formula  space group  theory  remark  formation enthalpy [eV per atom]
triclinic NbHfSeSTe2  P1  LDA  doubtful: it includes the strain energy of another functional's geometry  -0.97